Calculated properties

Calculations on a sheet of Sn₂PtSe₆ (space group P-31m) (4 layers thick) with HSEsol yield a computed smallest valence-to-conduction band gap at the same k-point of 1.761 eV.

With r2SCAN, we obtain for neutral Cd_Hg in CdHgS₂ (space group I-42d) (32-site supercell) a computed maximum gap around the Fermi energy of 0.736 eV and a computed gap between the highest occupied and lowest unoccupied levels of 0.736 eV.

With TASK, we obtain for neutral V_Na (site 2 of 2) in Na₃InCl₆ (space group P-31c) (40-site supercell) a total spin moment m_s of the cell of 1 μB and a maximum local spin moment of 0.073 μB.

With HSE06, we obtain for Cs2Tl3I4Br (space group C2/m) a mixing energy relative to Cs₂Tl₃I₅ and Cs₂Tl₃Br₅ in the C2/m structure of -0.212 meV per atom.

Calculations on the VPd₃Cu₂ (110) surface (space group P4/mmm) (11.6 Å thick film) with LDA (remark: doubtful: it includes the strain energy of another functional's geometry) yield a γ_surf of 2.37 J/m^2.

Calculations on S_O (2-fold site) in magnesium molybdate (space group C2/c) (1 in every 24 substituted) with PBEsol+DMFT yield a largest paramagnetic-state d-shell local moment at long times of 0.000 μB and a largest unscreened (instantaneous) d-shell local moment of 1.615 μB.

Calculations on the MgCdZn₂Te₄ (11-20) surface (space group P3m1) (4.4 Å thick film) with r2SCAN yield an ionization energy of 5.96 eV.

With r2SCAN+D3(BJ)-ATM, we obtain for the Hg₂ZnTe₃ (11-20) surface (space group P3m1) (4.5 Å thick film) an EA of 3.51 eV.